Computed values

hafnon (HfSiO4) was studied in DFT-r2SCAN, where its elastic compliance sum S11 + S12 at 0 K equals 2.45 1/TPa, its s13(0 K) equals -0.77 1/TPa and its s33(0 K) equals 2.52 1/TPa.
Within DFT-r2SCAN, MgV2O6 (space group C2/m) (for T = 300 K) is found to have a median heat-carrier speed in the least thermally conductive direction of 2.1 km s⁻¹ and a median lifetime of phonons carrying heat along the worst-conducting direction of 1.9 ps.
PtSnO4 (space group I4_1md) was studied in DFT-r2SCAN, where its centroid of the Pt-projected phonon DOS equals 203 cm-1, its centroid of the Sn-projected phonon DOS equals 217 cm-1 and its centroid of the O-projected phonon DOS equals 494 cm-1.
ScFeC2 (space group P4/nmm) was studied in DFT-r2SCAN, where its centroid of the Sc-projected phonon DOS equals 246 cm-1, its centroid of the Fe-projected phonon DOS equals 251 cm-1 and its centroid of the C-projected phonon DOS equals 564 cm-1.
Within r2SCAN+U and HSE06, NiFeO3 (space group R3) (remark: signs depend on the cell's orientation) is found to have an e11 coefficient of -0.40 C/m2, an e14 coefficient of -0.10 C/m2, an e15 coefficient of -0.02 C/m2, an e22 coefficient of 0.04 C/m2, an e31 coefficient of 0.13 C/m2 and an e33 coefficient of -0.39 C/m2.
Within DFT-r2SCAN, DyMg (space group Pm-3m) is found to have an electrical resistivity at 300 K of 43.0 uOhm cm.
Within r2SCAN+rVV10, BaYAgTe2S (space group Cmcm) (for T = 300 K) is found to have a heat-carrier mean free path (median) of 30 nm, a median phonon group velocity (heat-carrying modes) of 1.9 km s⁻¹ and a median heat-carrier lifetime of 15 ps.
Within DFT-r2SCAN, Ba5Re3O15Cl (space group P6_3cm) is found to have a largest longitudinal component of the piezoelectric stress tensor in any direction of 0.32 C/m2, a largest longitudinal piezoelectric charge coefficient of 6.8 pC/N, a maximum shear piezoelectric charge constant of 10.2 pC/N, an absolute value of the hydrostatic piezoelectric modulus d_h of 0.4 pC/N, an effective g_33 along the optimum direction of 67.6 mV m/N and a largest squared electromechanical coupling coefficient for thickness vibration of 1.2 %.
M-type ErTaO4 was studied in DFT-r2SCAN, where its root-mean-square displacement of oxygen atoms along a at 298 K equals 0.076 Å, its RMS atomic displacement (O, b axis, 298 K) equals 0.074 Å and its u_rms of O along c at 298 K equals 0.077 Å.
InZr2(PO4)3 (space group R-3c) was studied in DFT-r2SCAN, where its E_hull equals 0.0 meV per atom, its cohesive energy equals 6.03 eV per atom and its ρ equals 3.60 g cm⁻³.
Within DFT-r2SCAN, Sr2ZrO4 (space group Pbam) is found to have an average on-site IFC (Sr) of 146 N/m, an average on-site IFC (Zr) of 311 N/m and an average on-site IFC (O) of 152 N/m.
Hole carriers in portlandite (Ca(OH)2) was studied in HSE06 + SOC, where its Seebeck coefficient at 300 K and a carrier concentration of 1e+18 cm⁻³ equals 686 uV/K, its Seebeck coefficient at 300 K and a carrier concentration of 1e+19 cm⁻³ equals 488 uV/K, its Seebeck coefficient at 300 K and a carrier concentration of 1e+20 cm⁻³ equals 294 uV/K and its Seebeck coefficient at 300 K and a carrier concentration of 1e+21 cm⁻³ equals 120 uV/K.
Within r2SCAN+rVV10, TlPrTe2 (space group R-3m) (at 300 K) is found to have an a-axis phonon thermal conductivity κ_ph of 1.3 W/(m K), a κ_L along b of 1.3 W/(m K) and a κ_L along c of 1.1 W/(m K).
Within DFT-r2SCAN, TiGe2O6 (space group C2/c) (for T = 600 K) is found to have a C_V per unit volume of 2.89 MJ/(m³ K).
ZnO (space group P3m1) (for T = 300 K) was studied in DFT-r2SCAN, where its wavenumber below which modes carry 50% of the heat in a polycrystal with 100 nm grains equals 104 cm-1 and its wavenumber below which modes carry 90% of the heat in a polycrystal with 100 nm grains equals 204 cm-1.
Within r2SCAN and HSE06, double perovskite LiPr2OsO6 is found to have an electronic contribution to the dielectric constant of 4.68, an ionic contribution to the dielectric constant of 13.9, an optical refractive index of 2.16, a refractive index anisotropy (Δn) of 0.052, an optical reflectivity at photon energies below E_g of 0.135 and an electronic part of the polarisability (α_el) of 16.2 Å³ per formula unit.
SrSbF5 (space group Pbcm) was studied in DFT-r2SCAN, where its rms atomic displacement of strontium per Cartesian direction at 0 K equals 0.043 Å, its rms atomic displacement of antimony per Cartesian direction at 0 K equals 0.039 Å and its rms atomic displacement of fluorine per Cartesian direction at 0 K equals 0.071 Å.
Within r2SCAN+rVV10 and r2SCAN, AuScTe2 (space group P-42_1m) is found to have a largest longitudinal component of the piezoelectric stress tensor in any direction of 0.83 C/m2, a largest longitudinal piezoelectric charge coefficient of 11.8 pC/N, a maximum shear piezoelectric charge constant of 21.8 pC/N, an absolute value of the hydrostatic piezoelectric modulus d_h of 0.0 pC/N, an effective g_33 along the optimum direction of 51.6 mV m/N and a largest squared electromechanical coupling coefficient for thickness vibration of 3.0 %.
Hole carriers in ordered inverse spinel Zn2SnO4 (space group P4_122) was studied in r2SCAN + SOC, where its maximum PF/τ at 300 K equals 30 ×10¹⁰ W/(m K² s), its maximum PF/τ at 600 K equals 36 ×10¹⁰ W/(m K² s) and its maximum PF/τ at 900 K equals 36 ×10¹⁰ W/(m K² s).
Negative charge carriers (e⁻) in CdSeO4·H2O (space group P2_1/c) was studied in r2SCAN + SOC, where its maximum PF/τ at 300 K equals 2.7 ×10¹⁰ W/(m K² s), its maximum PF/τ at 600 K equals 7.6 ×10¹⁰ W/(m K² s) and its maximum PF/τ at 900 K equals 14 ×10¹⁰ W/(m K² s).
Within HSE06 + SOC, Hg3SeS2 (space group Cmc2_1) is found to have a carrier concentration n = p in the undoped material at 300 K of 2e+16 per cm³, a carrier concentration n = p in the undoped material at 600 K of 6.2e+17 per cm³ and a carrier concentration n = p in the undoped material at 900 K of 2.7e+18 per cm³.
Y2Ti2O5S2 (space group I4/mmm) was studied in DFT-r2SCAN, where its electronic contribution to the dielectric constant equals 6.14, its ionic contribution to the dielectric constant equals 28.9, its optical refractive index equals 2.48, its refractive index anisotropy (Δn) equals 0.028, its optical reflectivity at photon energies below E_g equals 0.181 and its electronic part of the polarisability (α_el) equals 24.6 Å³ per formula unit.
Pb2NbO2(SeO3)2Cl (space group P2_1) was studied in DFT-r2SCAN (remark: signs depend on the cell's orientation), where its piezoelectric strain tensor component d14 equals 6.7 pC/N, its piezoelectric strain tensor component d16 equals 3.8 pC/N, its piezoelectric strain tensor component d21 equals -3.0 pC/N, its piezoelectric strain tensor component d22 equals 10.0 pC/N, its piezoelectric strain tensor component d23 equals 4.1 pC/N and its piezoelectric strain tensor component d25 equals 5.3 pC/N.
Within r2SCAN+rVV10, C4H6FN3Zn (space group I-42d) is found to have a maximum phonon frequency of 3146 cm-1, a ⟨ω_ph⟩ of 1058 cm-1, a Debye temperature θ_D from the average phonon frequency of 2030 K, a maximum phonon gap of 1487 cm-1, a ZPE of 196.8 meV per atom and a specific heat at constant volume at 298 K of 0.878 J/(g K).